{"compound": "slab model of the tetragonal HfO2 (112) surface (P42/nmc, free-standing, 8 cation layers)", "system": "pristine surface, indexed using lattice parameters 3.6, 3.6 and 5.2 Å", "method": "r2SCAN+rVV10", "remark": "this method missed its lab check; it may have no barrier to the lower form; only metastable", "interlayer relaxation between cation layers 1 and 2 relative to the bulk (numbered from the surface with the higher vacuum level) [%]": -24.0, "interlayer relaxation between cation layers 2 and 3 relative to the bulk (numbered from the surface with the higher vacuum level) [%]": 14.9, "interlayer relaxation between cation layers 3 and 4 relative to the bulk (numbered from the surface with the higher vacuum level) [%]": -7.1, "interlayer relaxation between cation layers 4 and 5 relative to the bulk (numbered from the surface with the higher vacuum level) [%]": 4.4, "interlayer relaxation between cation layers 5 and 6 relative to the bulk (numbered from the surface with the higher vacuum level) [%]": -7.2, "interlayer relaxation between cation layers 6 and 7 relative to the bulk (numbered from the surface with the higher vacuum level) [%]": 15.1}
{"compound": "Mo adatom on Rh(100)", "method": "RPBE", "remark": "the same calculation in r2SCAN+rVV10 missed its lab check on metal adatoms", "adatom binding energy relative to the free atom (negative = bound) [eV]": -5.060}